DFT results

With HSE06 on r2SCAN geometries, we obtain for an O atom (bonded to 1 In and 3 Zn; 2.93 Å from the defect) at an O vacancy holding one H (charge +1; as H on metal; the missing O was bonded to 1 In, 1 Ga and 1 Zn; nearest metals In at 1.8 Å, Zn at 2.5 Å, Ga at 2.6 Å, In at 3.2 Å and Zn at 3.4 Å) in non-crystalline In–Ga–Zn oxide with [In]:[Ga]:[Zn] = 1:1:4 (remark: such values missed their lab check; a learned potential made the glass; the sign means little, as η is near 1) a NQCC C_Q for ¹⁷O of 2.61 MHz.
With HSE06 on r2SCAN geometries, we obtain for an O atom (bonded to 3 In and 1 Ga; 3.23 Å from the defect) at an O vacancy holding one H (charge +1; as H on metal; the missing O was bonded to 2 In and 2 Zn; nearest metals Zn at 2.0 Å, In at 2.2 Å, Zn at 2.2 Å, In at 2.3 Å and Ga at 3.7 Å) in amorphous In-Ga-Zn oxide (In:Ga:Zn = 5:1:6) (remark: such values missed their lab check; a learned potential made the glass) a NQCC C_Q for ¹⁷O of 2.93 MHz.
Calculations on an O atom (bonded to 2 Ga and 1 Zn; 3.67 Å from the defect) at interstitial H (charge -1; as H on metal; nearest metals Zn at 1.7 Å, Ga at 1.8 Å, Zn at 2.7 Å, Ga at 2.9 Å and Zn at 3.0 Å) in amorphous-phase InGaZnO4 with LAK on r2SCAN geometries (remark: such values missed their lab check; a learned potential made the glass; usually not the lowest form at this charge) yield a NQCC C_Q for ¹⁷O of 5.07 MHz.
Calculations on an O atom (bonded to 2 In, 1 Ga and 1 Zn at 1.86 to 2.53 Å) in amorphous In-Ga-Zn oxide (In:Ga:Zn = 2:1:1) (defect-free, quenched sample 6) with HSE06 on r2SCAN geometries (remark: such values missed their lab check; a learned potential made the glass) yield a NQCC C_Q for ¹⁷O of -2.45 MHz.
With DFT (r2SCAN), we obtain for an O atom (bonded to 3 In and 1 Zn; to 2 In and 2 Zn without the defect; 3.70 Å from the defect) at interstitial H (charge -1; as a hydroxyl; nearest metals Zn at 2.5 Å, Zn at 2.5 Å, Zn at 2.7 Å, In at 2.9 Å and Zn at 3.1 Å) in amorphous In-Zn-O with In:Zn = 1:2 (remark: such values missed their lab check; a learned potential made the glass; it may ionize in a larger cell; metals trap two of the electrons, and in HSE06 such forms are almost never as stable as charge +1; includes a lasting rearrangement of the glass) a NQCC C_Q for ¹⁷O of 5.84 MHz and an electric field gradient asymmetry parameter of 0.19.
With HSE06 on r2SCAN geometries, we obtain for an O atom (bonded to 2 In, 1 Ga and 1 Zn; 3.70 Å from the defect) at interstitial H (charge +1; as a hydroxyl; nearest metals Zn at 2.3 Å, Zn at 2.5 Å, In at 2.7 Å, Ga at 2.9 Å and Ga at 3.0 Å) in non-crystalline In–Ga–Zn oxide with [In]:[Ga]:[Zn] = 2:2:1 (remark: such values missed their lab check; a learned potential made the glass; includes a lasting rearrangement of the glass) a NQCC C_Q for ¹⁷O of -1.56 MHz.
With DFT (r2SCAN), we obtain for an O atom (bonded to 1 In, 1 Ga and 1 Zn; 2.54 Å from the defect) at an O vacancy holding two H (charge +2; as one H on metal and a hydroxyl; the missing O was bonded to 2 In, 1 Ga and 1 Zn; nearest metals Ga at 1.7 Å, In at 2.2 Å, Zn at 2.6 Å, In at 2.7 Å and Ga at 3.7 Å) in non-crystalline In–Ga–Zn oxide with [In]:[Ga]:[Zn] = 1:3:2 (remark: such values missed their lab check; a learned potential made the glass) a NQCC C_Q for ¹⁷O of 5.01 MHz and an electric field gradient asymmetry parameter of 0.19.
With DFT (r2SCAN), we obtain for an O atom (bonded to 3 In and 1 Ga at 1.98 to 2.32 Å) in amorphous In-Ga oxide (In:Ga = 1:1) (defect-free, quenched sample 1) (remark: such values missed their lab check; a learned potential made the glass) a NQCC C_Q for ¹⁷O of 2.45 MHz and an electric field gradient asymmetry parameter of 0.56.
Calculations on an O atom (bonded to 1 Ga and 3 Zn at 1.97 to 2.11 Å) in non-crystalline In–Ga–Zn oxide with [In]:[Ga]:[Zn] = 4:2:3 (pristine, quenched model 5) with HSE06 on r2SCAN geometries (remark: such values missed their lab check; a learned potential made the glass) yield a NQCC C_Q for ¹⁷O of 4.48 MHz.
With LAK on r2SCAN geometries, we obtain for an O atom (bonded to 2 In and 1 Ga; 3.43 Å from the defect) at an O vacancy holding one H (charge +1; as H on metal; the missing O was bonded to 1 In and 2 Ga; nearest metals Ga at 2.1 Å, In at 2.3 Å, Ga at 2.7 Å, Ga at 3.3 Å and In at 3.5 Å) in amorphous In-Ga-O with In:Ga = 3:1 (remark: such values missed their lab check; a learned potential made the glass) a NQCC C_Q for ¹⁷O of 5.45 MHz.
With HSE06 on r2SCAN geometries, we obtain for an O atom (bonded to 3 In at 2.07 to 2.08 Å) in non-crystalline In–Ga–Zn oxide with [In]:[Ga]:[Zn] = 3:1:1 (pristine, quenched model 2) (remark: such values missed their lab check; a learned potential made the glass) a NQCC C_Q for ¹⁷O of 5.30 MHz.